formula	space group	system	method	remark	result	experimental value
ordered Zr0.5Ti0.5O2	#12	(100) facet, 10.3-Å-thick slab	GGA-PBE	-	mean distance to the nearest neighbour 1.981 Å; distance between the film's outermost nuclei 9.107 Å; shortest distance between two atoms 1.919 Å	-
WVS4	#59	atomically thin sheet, 2-layer	optB88-vdW	-	work function 5.96 eV	-
InGa3As4	Cm	(010) surface, 10.4 Å film	WC	-	electron affinity 4.16 eV	-
Al3As2Sb	#44	(010) facet, 18.6-Å-thick slab	HSEsol	-	calculated band gap 1.09 eV	-
ε-MoO3	-	atomically thin sheet, 2-layer	rev-vdW-DF2	-	hole mass (harmonic mean over directions) 1.196 m_e	-
La2Y2Lu2O9	#156	neutral interstitial Cu atom (Cu_i), 45-atom supercell, elemental reference states	MACE-MPA-0 (machine-learned potential)	-	defect formation energy 2.67 eV	-
ordered Hf0.5Zr0.5O2	#7	(010) facet, 10.5-Å-thick slab	GGA-PBE	doubtful: the cells may differ in a second way, such as a distortion that only some of them made, so their differences needn't come from the stated change	ionization energy 7.35 eV	-
CuO	-	slab model of the (101) surface, ~8 Å thick	LDA	-	density of states within about 0.2 eV of the Fermi level 0.673 states/eV per atom	-
MgScGaO4	R3m	(11-20) surface, 8.2 Å film	r²SCAN	doubtful: the cells may differ in a second way, such as a distortion that only some of them made, so their differences needn't come from the stated change	electron affinity 2.30 eV	-
rhombohedral CrCl3	R-3	sheet, 2 layers	rVV10	-	net moment 0.75 μB/atom	-
CuInTe2	P-4m2	sheet, 2 layers	HSE	-	electron affinity 3.65 eV	-
Ge2STe	Cm	(010) surface, 17.9 Å film	HSE03	-	ionization energy 4.81 eV	-
LuScPt2Bi2	R3m	Ag substituting for Pt (next to 4 Bi, 3 Lu and 1 Sc), 1 in 8	optB88-vdW	doubtful: it includes the strain energy of another functional's geometry	substitution energy 2.17 eV	-
Ba2SnO4	-	slab model of the (001) surface, thickness ≈ 13 Å, Pb substituted for the outermost Ba	GGA-PBEsol	-	electron affinity 2.47 eV	-
FeB2	Pnma	-	r²SCAN	-	energy of formation -0.13 eV/atom	-
Ga2Al5As5Sb2	Cm	Sn substituting for Al (site 1 of 5), 1 in 15	r²SCAN	doubtful	substitution energy 1.74 eV	-
BiSbS2I2	#31	-	PBE+D3	-	energy of formation -0.53 eV/atom	-
RbAgIn2Br8	P-1	-	r²SCAN	-	calculated band gap 1.28 eV	-
TiBr2Cl2	P2	-	vdW-DF-cx	-	energy of mixing from TiCl4 and TiBr4 in the P2/c structure 3.319 meV/atom	-
ordered AlAs0.5Sb0.5	#160	neutral Al-on-As antisite (Al_As), 28-atom supercell, elemental reference states	r²SCAN	doubtful: it includes the strain energy of another functional's geometry	defect formation energy 3.38 eV	-
CsNiCl3	P63/mmc	-	MACE-MPA-0 (machine-learned potential)	-	energy of formation -1.31 eV/atom	-
BN	#187	atomically thin sheet, 5-layer	LDA	-	electron affinity 1.85 eV	BN (cubic, F-43m): electron affinity -0.3 eV
Zn	-	slab model of the (10-10) surface, thickness ≈ 12 Å, Ga substituted for the outermost Zn	GGA-PBEsol	-	work function 3.93 eV	-
AlIn3P2AsSb	Pm	-	PET-OMat-S+D3(BJ) (machine-learned potential)	-	bulk modulus 57 GPa	-